Crystal; Case; Functional; Remark; ΔE_uptake of the ligand [eV]
a-Al2O3 with 7.2 F/nm²; reaction Al(CH3)* + F* + CH4(g) → Al(CH3)2* + HF(g) at a top Al atom (originally bonded to 2 O and 2 F), in-plane supercell area: 1.11 nm2; rev-vdW-DF2//r2SCAN+rVV10; "not checked against measurements; a state may be metastable; one patch of a glass that a learned potential made; the surface is metastable, as it has a lower form"; 2.28
fluorinated m-ZrO2(-111) with 18.0 F/nm²; reaction Zr(C2H5)3* + F* + Zn(C2H5)2(g) → Zr(C2H5)4* + ZnF(C2H5)(g) at a top Zr atom (originally bonded to already come out onto the surface, 6.4 Å from its site, and has 6 F), for a reconstructed variant of the surface, lateral cell area 1.33 nm²; rev-vdW-DF2//r2SCAN+rVV10; "not checked against measurements; includes a rearrangement of the surface; the surface has many rebuilt forms, and lower ones may exist; the surface is metastable, as it has a lower form"; 1.48
rutile-structured SnO2(110) after surface fluorination to 9.3 F/nm²; reaction SnCl* + F* + HCl(g) → SnCl2* + HF(g) at a top Sn atom (originally bonded to 5 O and 1 F), in-plane supercell area: 1.29 nm2; HSE06-D3(BJ)//r2SCAN+rVV10; "not checked against measurements; a state may be metastable; sensitive to the slab's thickness"; 2.34
ZrF4(-111) in the β phase; reaction Zr* + F* + Hhfac(g) → Zr(hfac)* + HF(g) at a top Zr atom (originally bonded to 6 F), in-plane supercell area: 1.80 nm2; ωB97M-V//r2SCAN+rVV10; not checked against measurements; -0.18
fluorinated (10-10) facet of wurtzite-phase ZnO carrying 11.9 F per square nanometre; reaction ZnH* + F* + H2(g) → ZnH2* + HF(g) at a top Zn atom (originally bonded to 4 F and 1 O), in-plane supercell area: 1.34 nm2; rev-vdW-DF2//r2SCAN+rVV10; "not checked against measurements; a state may be metastable; the surface is metastable, as it has a lower form"; 0.67
LaCl3 (10-10) surface; reaction La* + Cl* + Hhfac(g) → La(hfac)* + HCl(g) at a top La atom (originally bonded to 8 Cl), in-plane supercell area: 1.96 nm2; ωB97M-V//r2SCAN+rVV10; not checked against measurements; -0.21
bare amorphous HfO2; reaction Hf(acac)* + Hacac(g) → Hf(acac)2* + H* (on O) at a top Hf atom (originally bonded to 5 O), 1.19 nm² cell; rev-vdW-DF2//r2SCAN+rVV10; "not checked against measurements; a state may be metastable; crowded by its periodic images; one patch of a glass that a learned potential made"; -1.20
amorphous AlOF (a-AlOF); reaction Al* + F* + HI(g) → AlI* + HF(g) at a top Al atom (originally bonded to 4 F and 2 O), for a reconstructed variant of the surface, lateral cell area 1.39 nm²; rev-vdW-DF2//r2SCAN+rVV10; "not checked against measurements; one site of one small amorphous model"; 0.36
CuI (110) surface; reaction Cu* + CO(g) → Cu(CO)* at a top Cu atom (originally bonded to 3 I), in-plane supercell area: 1.52 nm2; rev-vdW-DF2//r2SCAN+rVV10; not checked against measurements; -0.87
SrF2 (111) surface; reaction SrH* + F* + H2(g) → SrH2* + HF(g) at a top Sr atom (originally bonded to 7 F), in-plane supercell area: 1.29 nm2; HSE06-D3(BJ)//r2SCAN+rVV10; not checked against measurements; 2.32
MgCl2 (10-14) surface; reaction Mg(HCOO)* + Cl* + HCOOH(g) → Mg(HCOO)2* + HCl(g) at a top Mg atom (originally bonded to 5 Cl), in-plane supercell area: 1.56 nm2; RPBE//r2SCAN+rVV10; not checked against measurements; 0.15
clean (110) facet of rutile-structured TiO2; reaction Ti* + CH3COOH(g) → Ti(CH3COO)* + H* (on O) at a top Ti atom (originally bonded to 5 O), in-plane supercell area: 1.15 nm2; RPBE//r2SCAN+rVV10; "not checked against measurements; sensitive to the slab's thickness"; -0.83
amorphous AlF3 (a-AlF3); reaction Al* + F* + SiBr4(g) → AlBr* + SiFBr3(g) at a top Al atom (originally bonded to 5 F), in-plane supercell area: 1.39 nm2; r2SCAN+rVV10; "not checked against measurements; one site of one small amorphous model"; -0.18
F-covered bixbyite In2O3(111) with 3.4 F atoms per nm²; reaction In* + F* + SiCl4(g) → InCl* + SiFCl3(g) at a top In atom (originally bonded to 3 O and 3 F), in-plane supercell area: 1.78 nm2; RPBE//r2SCAN+rVV10; not checked against measurements; -0.64
ZrF4(100) in the β phase; reaction ZrH* + F* + SiH4(g) → ZrH2* + SiH3F(g) at a top Zr atom (originally bonded to 6 F), in-plane supercell area: 1.54 nm2; RPBE//r2SCAN+rVV10; not checked against measurements; 0.95
ZnF2 (110) surface; reaction Zn* + F* + SiH4(g) → ZnH* + SiH3F(g) at a top Zn atom (originally bonded to 5 F), in-plane supercell area: 1.65 nm2; RPBE//r2SCAN+rVV10; "not checked against measurements; a state may be metastable"; -0.02
FeCl2 (10-14) surface; reaction Fe(PMe3)* + PMe3(g) → Fe(PMe3)2* at a top Fe atom (originally bonded to 5 Cl), in-plane supercell area: 1.50 nm2; RPBE//r2SCAN+rVV10; "not checked against measurements; its electronic state is in doubt"; 0.39
amorphous SiO2 with 1.4 free OH per nm²; reaction Si* + CH3SH(g) → Si(SCH3)* + H* (on O) at a top Si atom (originally bonded to 4 O), 1.45 nm² cell; rev-vdW-DF2//r2SCAN+rVV10; "not checked against measurements; one patch of a glass that a learned potential made; the site is in a strained three-membered ring; the surface is metastable, as it has a lower form"; -0.99
GaN(0001), with three F for every four top Ga atoms; reaction GaCl* + F* + SiCl4(g) → GaCl2* + SiFCl3(g) at a top Ga atom (originally bonded to 3 N and 3 F), in-plane supercell area: 1.40 nm2; r2SCAN+rVV10; "not checked against measurements; the polar slab has an unscreened field"; -0.92
GaF3(01-12) at its fivefold site; reaction Ga(NMe2)2* + F* + Ga(NMe2)3(g) → Ga(NMe2)3* + GaF(NMe2)2(g) at a top Ga atom (originally bonded to 5 F), 2.01 nm² cell; HSE06-D3(BJ)//r2SCAN+rVV10; "not checked against measurements; a state may be metastable"; -0.46
fluorinated (010)-oriented beta-phase Ga2O3, fluorine areal density 11.6×10¹⁴ cm⁻²; reaction Ga(CH3COO)2* + F* + CH3COOH(g) → Ga(CH3COO)3* + HF(g) at a top Ga atom (originally bonded to 3 F and 2 O), in-plane supercell area: 1.37 nm2; rev-vdW-DF2//r2SCAN+rVV10; "not checked against measurements; a state may be metastable; the surface is metastable, as it has a lower form"; 0.35
LiF (100) surface; reaction Li* + F* + Al(CH3)3(g) → Li(CH3)* + AlF(CH3)2(g) at a top Li atom (originally bonded to 5 F), in-plane supercell area: 1.18 nm2; ωB97M-V//r2SCAN+rVV10; not checked against measurements; 1.45
fluorinated m-ZrO2(-111) with 18.0 F/nm²; reaction Zr* + F* + CH4(g) → Zr(CH3)* + HF(g) at a top Zr atom (originally bonded to already come out onto the surface, 6.4 Å from its site, and has 6 F), for a reconstructed variant of the surface, lateral cell area 1.33 nm²; rev-vdW-DF2//r2SCAN+rVV10; "not checked against measurements; includes a rearrangement of the surface; the surface has many rebuilt forms, and lower ones may exist; the surface is metastable, as it has a lower form"; 2.76
HfF4(100); reaction Hf* + F* + Htfac(g) → Hf(tfac)* + HF(g) (tfac = trifluoroacetylacetonate) at a top Hf atom (originally bonded to 6 F), 1.52 nm² cell; RPBE//r2SCAN+rVV10; not checked against measurements; 0.32
InF3 (01-12) surface; reaction In(acac)* + F* + Hacac(g) → In(acac)2* + HF(g) at a top In atom (originally bonded to 6 F), in-plane supercell area: 1.17 nm2; ωB97M-V//r2SCAN+rVV10; "not checked against measurements; a state may be metastable; crowded by its periodic images"; -0.02
pristine bixbyite Y2O3(111) surface; reaction YCl3* + pyridine(g) → YCl3(py)* (py = pyridine) at a top Y atom (originally bonded to 5 O), in-plane supercell area: 1.94 nm2; r2SCAN+rVV10; "not checked against measurements; a state may be metastable"; -0.04
SnF4 (001) surface; reaction Sn* + PMe3(g) → Sn(PMe3)* at a top Sn atom (originally bonded to 6 F), in-plane supercell area: 1.65 nm2; ωB97M-V//r2SCAN+rVV10; "not checked against measurements; a state may be metastable"; -2.42
δ-phase ZnCl2(100); reaction Zn* + Cl* + H(Me2amd)(g) → Zn(Me2amd)* + HCl(g) (Me2amd = N,N'-dimethylacetamidinate) at a top Zn atom (originally bonded to 4 Cl), in-plane supercell area: 1.82 nm2; ωB97M-V//r2SCAN+rVV10; not checked against measurements; 0.25
clean MgO(100); reaction MgCl2(NH3)* + NH3(g) → MgCl2(NH3)2* at a top Mg atom (originally bonded to 5 O), in-plane supercell area: 1.41 nm2; r2SCAN+rVV10; "not checked against measurements; a state may be metastable"; -0.63
PbF2(111) in the β phase; reaction Pb* + F* + Si(CH3)3(OCH3)(g) → Pb(OCH3)* + SiF(CH3)3(g) at a top Pb atom (originally bonded to 7 F), in-plane supercell area: 1.35 nm2; r2SCAN+rVV10; not checked against measurements; -0.03